Crystal & Symmetry & Method & Enthalpy of mixing ΔH_mix with respect to pure P43212 silicon and P43212 carbon [meV per atom] \\
\hline
SiC3 & C2 & GGA-PBE & 187 \\